First-principles data

- 4H-SiC (P63mc), boron–chlorine complex (B_{C}–Cl_{C}), 4H polytype, charge +1, spin 1/2, on the hexagonal site of C and the quasi-cubic site of C, about Cs symmetry, nucleus: Si with 4 C at 1.88 to 1.91 Å and 1 Si at 2.62 Å, 2.62 Å from the atom with the most spin, mean of 2 alike: hybrid DFT (HSE06) (remark: the isotropic part lacks core polarization) Si-29 contact hyperfine constant -24.1 MHz, anisotropic ²⁹Si hyperfine constant b (A∥ = a + 2b) -1.00 MHz
- diamond cubic Si, aluminum–selenium complex (Al_{Si}–Se_{Si}), charge 0, spin 1/2, about C3v symmetry, nucleus: Si with 3 Si at 2.34 Å and 1 Se at 2.50 Å, with the most spin, mean of 3 alike: hybrid DFT (HSE06) (remark: probably depends on the cell's size; the isotropic part lacks core polarization) Si-29 contact hyperfine constant -29.5 MHz, anisotropic ²⁹Si hyperfine constant b (A∥ = a + 2b) -12.8 MHz
- beta-Si3N4 (P63/m), substitutional palladium impurity at the silicon site (Pd_{Si}), charge -1, spin 3/2, about Cs symmetry, nucleus: Si with 4 N at 1.68 to 1.75 Å, 2.96 Å from the atom with the most spin: PBEsol on HSE06 geometries (remark: the ground state is unsure; the isotropic part lacks core polarization) Si-29 contact hyperfine constant 0.63 MHz, anisotropic ²⁹Si hyperfine constant b (A∥ = a + 2b) 0.41 MHz
- zinc-blende Si0.5Ge0.5, gallium–gallium complex (Ga_{Si}–Ga_{Si}), an ordered alloy, charge -1, spin 1/2, about C2v symmetry, nucleus: Si with 4 Ge at 2.40 Å, 9.92 Å from the atom with the most spin, mean of 2 alike: hybrid DFT (HSE06) (remark: the cell is far too small for this state; the isotropic part lacks core polarization) Si-29 contact hyperfine constant -0.49 MHz, anisotropic ²⁹Si hyperfine constant b (A∥ = a + 2b) -1.89 MHz
- alpha-quartz SiO2 (P3221), zirconium–oxygen complex (Zr_{Si}–O_{i}), charge -1, spin 1/2, about C1 symmetry, nucleus: Si with 5 O at 1.66 to 1.79 Å, 1.79 Å from the atom with the most spin: PBEsol on HSE06 geometries (remark: the isotropic part lacks core polarization) Si-29 contact hyperfine constant 31.1 MHz, anisotropic ²⁹Si hyperfine constant b (A∥ = a + 2b) -0.94 MHz
- HfSiO4 (I41/amd), B on Si's site next to a vacancy of O, charge 0, spin 1/2, about Cs symmetry, nucleus: Si with 4 O at 1.62 to 1.63 Å, 3.6 Å from the atom with the most spin: r²SCAN on HSE06 geometries (remark: the isotropic part lacks core polarization) Si-29 contact hyperfine constant -13.2 MHz, anisotropic ²⁹Si hyperfine constant b (A∥ = a + 2b) -0.73 MHz
- Si2N2O (Cmc21), substitutional vanadium impurity at the silicon site, charge 0, spin 1/2, about C1 symmetry, nucleus: Si with 1 O at 1.62 Å and 3 N at 1.71 to 1.73 Å, 3.16 Å from the atom with the most spin: hybrid DFT (HSE06) (remark: the isotropic part lacks core polarization) Si-29 contact hyperfine constant -22.5 MHz, anisotropic ²⁹Si hyperfine constant b (A∥ = a + 2b) -1.53 MHz
- ferroelectric orthorhombic HfO2, magnesium–silicon complex (Mg_{Hf}–Si_{Hf}), charge -1, spin 1/2, about C1 symmetry, nucleus: Si with 6 O at 1.75 to 1.89 Å, part of the defect, 1.75 Å from the atom with the most spin: PBEsol on HSE06 geometries (remark: this charge is never the stable one; the electron may be partly the host's own; the isotropic part lacks core polarization) Si-29 contact hyperfine constant 28.4 MHz, anisotropic ²⁹Si hyperfine constant b (A∥ = a + 2b) -0.71 MHz